Computed values

compound  symmetry  system  theory  remark  formation energy E_f [eV]
NbW3Se6Te2  Pm  neutral Li interstitial, 24-atom cell, from the pure elements  rVV10  doubtful: the cells may differ in a second way, such as a distortion that only some of them made, so their differences needn't come from the stated change  -1.05
tetragonal HfZr2NbN4  I-4m2  Nb_{Zr}⁰ center (site 1 of 2), 32-atom cell, μi = μi(pure element)  r²SCAN  doubtful  1.53
orthorhombic ordered In0.25Ga0.75As0.375Sb0.625  Fmm2  Ga_{In}⁰ center, 32-atom cell, μi = μi(pure element)  GGA-PBEsol  -  -0.13
rhombohedral SrZn3Sb3  R-3  Zn_{Sb}⁰ center, 28-atom cell, μi = μi(pure element)  GGA-PBEsol  doubtful  1.11
orthorhombic SrGa2Se2Te2  Cccm  Sr_{Te}⁰ center, 28-atom cell, μi = μi(pure element)  GGA-PBEsol  -  0.64
trigonal In6N4PAs  P3m1  P_{In}⁰ center (site 2 of 6), 36-atom cell, μi = μi(pure element)  GGA-PBEsol  -  0.87
MgPd2Zn  I4/mmm  neutral Mg vacancy, 32-atom cell, from the pure elements  PET-OMAD-S (machine-learned potential)  -  2.12
tetragonal Ca2Ir4ZnP3  P-4m2  Ca_{i}⁰ center, 30-atom cell, μi = μi(pure element)  r²SCAN+SOC  doubtful: it includes the strain energy of another functional's geometry  3.91
LaTlSe2  R-3m  neutral La vacancy, 28-atom cell, from the pure elements  GGA-PBEsol  -  7.29
BaHgSnS4  Ama2  neutral Hg interstitial, 28-atom cell, from the pure elements  GGA-PBEsol  -  0.55
SrIrRh2Ga4  R-3m  neutral Sr vacancy, 32-atom cell, from the pure elements  PET-OMat-S (machine-learned potential)  -  2.72
monoclinic AgVF6  C2/m  Va_{Ag}⁰ center, 32-atom cell, μi = μi(pure element)  GGA-PBEsol  -  1.31
tetragonal Be12Mo  I4/mmm  Mo_{Be}⁰ center (12-fold site), Mo-rich environment, 52 atoms per supercell  HSE  doubtful: it includes the strain energy of another functional's geometry  3.51
Sn3Ge5Se3Te5  Pm  neutral Sn interstitial, 32-atom cell, from the pure elements  GGA-PBEsol  doubtful  1.07
tetragonal YCuZnAl2  I4mm  v_{Zn}⁰ center, 25-atom cell, μi = μi(pure element)  r²SCAN  -  1.63
triclinic Pd3As  P1  v_{As}⁰ center, Pd-rich environment, 32 atoms per supercell  PET-OMat-S (machine-learned potential)  -  0.52
Ga5As3Te3  Pmm2  neutral Ga vacancy (next to 3 As and 1 Te), 66-atom cell, from the pure elements  DFT-LDA  doubtful: it includes the strain energy of another functional's geometry  2.07
Sc3Cu2Al  P4/mmm  neutral Sc vacancy (8-fold site), 24-atom cell, from the pure elements  HSE  doubtful: it includes the strain energy of another functional's geometry  2.28
tetragonal Pd5AuAs  P4/mmm  v_{Au}⁰ center, 28-atom cell, μi = μi(pure element)  HSE  doubtful: it includes the strain energy of another functional's geometry  1.68
monoclinic CaSc2Zn9  C2/m  v_{Zn}⁰ center (site 1 of 4), 36-atom cell, μi = μi(pure element)  GGA-PBEsol  -  1.79
Rb2NaZrOF5  I4mm  neutral Na-on-Rb antisite, 30-atom cell, from the pure elements  HSE  -  0.54
tetragonal Ca2Pt4GaSn3  P-4m2  Ca_{i}⁰ center, 30-atom cell, μi = μi(pure element)  PET-OMat-S (machine-learned potential)  -  0.99
Sr3IrO6  P21/c  neutral O vacancy (site 1 of 3), 40-atom cell, from the pure elements  r²SCAN+D3(BJ)-ATM  not the ground state; doubtful: it includes the strain energy of another functional's geometry  3.42
orthorhombic Ba4AgZn3  Pmm2  v_{Ba}⁰ center (next to 7 Zn), 32-atom cell, μi = μi(pure element)  HSE  doubtful: it includes the strain energy of another functional's geometry  1.34
triclinic Na2Ba2UO2S4  P-1  v_{Ba}⁰ center, 44-atom cell, μi = μi(pure element)  r²SCAN  -  6.75
Sc3Cu4Sn2  P31m  neutral Sn-on-Sc antisite, 27-atom cell, from the pure elements  PET-OMAD-S (machine-learned potential)  -  1.77
tetragonal FeAl5  I4/mcm  Al_{Fe}⁰ center, Al-rich environment, 24 atoms per supercell  r²SCAN  -  0.66
rhombohedral Ge5Si  R32  Si_{i}⁰ center, Ge-rich environment, 48 atoms per supercell  r²SCAN  -  3.88
orthorhombic Mn2Zn5Ga  Pbam  v_{Mn}⁰ center, 32-atom cell, μi = μi(pure element)  PET-OMat-S (machine-learned potential)  -  0.54
monoclinic RbAgInCl6  C2  In_{i}⁰ center, 27-atom cell, μi = μi(pure element)  GGA-PBEsol  -  -3.98
hexagonal PtAu15  P-6m2  v_{Au}⁰ center (site 5 of 5), Pt-rich environment, 32 atoms per supercell  r²SCAN  -  0.47
PdIn6  P4/mmm  neutral Pd-on-In antisite (site 3 of 3), 28-atom cell, Pd-rich  r²SCAN+D3(BJ)-ATM+SOC  doubtful: it includes the strain energy of another functional's geometry  -0.70